Calculated properties

formula, symmetry, case, theory, result
weberite-type La3TaO7, -, Mn substitutional on Ta (MnTa), "the study of a defect (r2SCAN, against HSE06's band edges)", ΔHf of the defect at EF = E_VBM + Eg/2 in its most favorable growth limit -0.34 eV
wurtzite-stannite Cu2MgSiS4, -, antisite Cu on the Mg sublattice (CuMg), "the study of a defect (r2SCAN, against HSE06's band edges)", ΔHf of the defect at EF = E_VBM + Eg/2 in its most favorable growth limit -0.40 eV
10H-SiC, P3m1, Ga on Si's site, "the study of a defect (r2SCAN, against HSE06's band edges)", ΔHf of the defect at EF = E_VBM + Eg/2 in its most favorable growth limit 1.33 eV
zinc silicate-IV, -, Ga substitutional on Si (GaSi), "the study of a defect (r2SCAN, against HSE06's band edges, with one trapped carrier's self-interaction removed)", ΔHf of the defect at EF = E_VBM + Eg/2 in its most favorable growth limit 1.72 eV
TiGeO4, "Cmmm, No. 65", Pd substitutional on Ti (PdTi), "the study of a defect (r2SCAN, against HSE06's band edges)", ΔHf of the defect at EF = E_VBM + Eg/2 in its most favorable growth limit 1.00 eV
BiScS3, R3c, Mo on Bi's site, "the study of a defect (r2SCAN, against HSE06's band edges)", ΔHf of the defect at EF = E_VBM + Eg/2 in its most favorable growth limit 1.64 eV
Ga3AlN4, "Pm, No. 6", Mg substitutional on Al (MgAl), "the study of a defect (r2SCAN, against HSE06's band edges, with one trapped carrier's self-interaction removed)", ΔHf of the defect at EF = E_VBM + Eg/2 in its most favorable growth limit 0.75 eV
MgBe2S3, Cc, P on S's site, "the study of a defect (r2SCAN, against HSE06's band edges)", ΔHf of the defect at EF = E_VBM + Eg/2 in its most favorable growth limit 1.15 eV
Ca2LaAgF8, "I4/mmm, No. 139", Na substitutional on Ca (NaCa), "the study of a defect (r2SCAN, against HSE06's band edges, with one trapped carrier's self-interaction removed)", ΔHf of the defect at EF = E_VBM + Eg/2 in its most favorable growth limit -1.54 eV
HgCd3S4, "P-43m, No. 215", Co interstitial (Co_i), "the study of a defect (r2SCAN+rVV10, against HSE06's band edges)", ΔHf of the defect at EF = E_VBM + Eg/2 in its most favorable growth limit 1.14 eV; interstitial E_f at EF = Eg/2 (elemental chemical potential) 0.48 eV
zinc-blende GaN, F-43m, interstitial H, "the study of a defect (r2SCAN, against HSE06's band edges)", ΔHf of the defect at EF = E_VBM + Eg/2 in its most favorable growth limit 1.77 eV
Sr2HfO4, "P42/ncm, No. 138", In substitutional on Sr (InSr), "the study of a defect (r2SCAN, against HSE06's band edges)", "ΔHf of the defect at EF = E_VBM + Eg/2 in its most favorable growth limit 1.33 eV; defect formation energy E_f (most stable site, EF at mid-gap, growth conditions favoring the defect) 1.33 eV"
Cd8Te7Se, F-43m, interstitial H, "the study of a defect (r2SCAN+rVV10, against HSE06's band edges)", ΔHf of the defect at EF = E_VBM + Eg/2 in its most favorable growth limit 1.66 eV
Ga4SnSb2Te, "I-42m, No. 121", F interstitial (F_i), "the study of a defect (r2SCAN+rVV10, against HSE06's band edges)", ΔHf of the defect at EF = E_VBM + Eg/2 in its most favorable growth limit 1.06 eV; interstitial E_f at EF = Eg/2 (elemental chemical potential) -2.87 eV
TeS2, R-3m, interstitial Na, "the study of a defect (r2SCAN+rVV10, against HSE06's band edges)", ΔHf of the defect at EF = E_VBM + Eg/2 in its most favorable growth limit -0.41 eV; interstitial E_f at EF = Eg/2 (elemental chemical potential) -2.87 eV
wurtzstannite Cu2HgGeS4, -, Ni interstitial (Ni_i), "the study of a defect (r2SCAN, against HSE06's band edges)", ΔHf of the defect at EF = E_VBM + Eg/2 in its most favorable growth limit 1.66 eV; interstitial E_f at EF = Eg/2 (elemental chemical potential) 1.13 eV
MgSnAsP, "I212121, No. 24", B substitutional on Sn (BSn), "the study of a defect (r2SCAN+rVV10, against HSE06's band edges)", ΔHf of the defect at EF = E_VBM + Eg/2 in its most favorable growth limit 2.37 eV
Sb8Se3S9, "P-1, No. 2", Zn interstitial (Zn_i), "the study of a defect (r2SCAN+rVV10, against HSE06's band edges)", ΔHf of the defect at EF = E_VBM + Eg/2 in its most favorable growth limit 0.95 eV; interstitial E_f at EF = Eg/2 (elemental chemical potential) -0.46 eV
alpha-PbO2-type tin dioxide, -, F interstitial (F_i), "the study of a defect (r2SCAN, against HSE06's band edges)", ΔHf of the defect at EF = E_VBM + Eg/2 in its most favorable growth limit 3.08 eV; interstitial E_f at EF = Eg/2 (elemental chemical potential) 0.64 eV
CuGaOS, P21/c, interstitial Mg, "the study of a defect (r2SCAN, against HSE06's band edges)", ΔHf of the defect at EF = E_VBM + Eg/2 in its most favorable growth limit 3.88 eV; interstitial E_f at EF = Eg/2 (elemental chemical potential) 0.04 eV
Cd2OSe, "I-42d, No. 122", Li interstitial (Li_i), "the study of a defect (r2SCAN, against HSE06's band edges)", ΔHf of the defect at EF = E_VBM + Eg/2 in its most favorable growth limit -0.55 eV; interstitial E_f at EF = Eg/2 (elemental chemical potential) -2.27 eV
Sb8Se9S3, "P-1, No. 2", Si interstitial (Si_i), "the study of a defect (r2SCAN+rVV10, against HSE06's band edges)", ΔHf of the defect at EF = E_VBM + Eg/2 in its most favorable growth limit 1.07 eV; interstitial E_f at EF = Eg/2 (elemental chemical potential) -0.13 eV
Ge4Se9, "Pca21, No. 29", Be substitutional on Ge (BeGe), "the study of a defect (r2SCAN+rVV10, against HSE06's band edges)", ΔHf of the defect at EF = E_VBM + Eg/2 in its most favorable growth limit 1.11 eV
In3AlP4, "P-43m, No. 215", C interstitial (C_i), "the study of a defect (r2SCAN, against HSE06's band edges)", ΔHf of the defect at EF = E_VBM + Eg/2 in its most favorable growth limit 4.23 eV; interstitial E_f at EF = Eg/2 (elemental chemical potential) 4.23 eV
Ba3TaAs3O, "Pnma, No. 62", Ag substitutional on Ba (AgBa), "the study of a defect (r2SCAN+rVV10, against HSE06's band edges, with one trapped carrier's self-interaction removed)", ΔHf of the defect at EF = E_VBM + Eg/2 in its most favorable growth limit 1.73 eV
indium monosulfide (InS), "Pnnm, No. 58", Pd substitutional on In (PdIn), "the study of a defect (r2SCAN, against HSE06's band edges)", ΔHf of the defect at EF = E_VBM + Eg/2 in its most favorable growth limit 2.78 eV
MgCd3O4, "P-43m, No. 215", H interstitial (H_i), "the study of a defect (r2SCAN, against HSE06's band edges)", ΔHf of the defect at EF = E_VBM + Eg/2 in its most favorable growth limit -0.47 eV
Cd4OS3, "Pmn21, No. 31", Cu substitutional on Cd (CuCd), "the study of a defect (r2SCAN, against HSE06's band edges)", ΔHf of the defect at EF = E_VBM + Eg/2 in its most favorable growth limit 1.05 eV
orthorhombic bismuth(III) selenide, "Pnma, No. 62", Cr substitutional on Bi (CrBi), "the study of a defect (r2SCAN+rVV10, against HSE06's band edges)", "ΔHf of the defect at EF = E_VBM + Eg/2 in its most favorable growth limit 1.00 eV; defect formation energy E_f (most stable site, EF at mid-gap, growth conditions favoring the defect) 1.00 eV"
orthorhombic calcium metagermanate perovskite, -, Ni interstitial (Ni_i), "the study of a defect (r2SCAN, against HSE06's band edges)", ΔHf of the defect at EF = E_VBM + Eg/2 in its most favorable growth limit 2.43 eV; interstitial E_f at EF = Eg/2 (elemental chemical potential) 2.40 eV
CaTi2O5, "Pmmn, No. 59", Sb substitutional on Ti (SbTi), "the study of a defect (r2SCAN, against HSE06's band edges)", "ΔHf of the defect at EF = E_VBM + Eg/2 in its most favorable growth limit 0.26 eV; defect formation energy E_f (most stable site, EF at mid-gap, growth conditions favoring the defect) 0.26 eV"
La4Ti3O12, "R-3, No. 148", Co interstitial (Co_i), "the study of a defect (r2SCAN, against HSE06's band edges)", ΔHf of the defect at EF = E_VBM + Eg/2 in its most favorable growth limit -0.33 eV; interstitial E_f at EF = Eg/2 (elemental chemical potential) -0.33 eV